First-principles data

NbHfCN [I4̄m2] by MACE-MPA-0 (machine-learned potential) → elastic constant C44 133.6 GPa, Poisson's ratio (Hill average) 0.265, longitudinal speed of sound in a polycrystal 6.931 km/s, transverse speed of sound in a polycrystal 3.921 km/s, elastic Debye temperature 573.9 K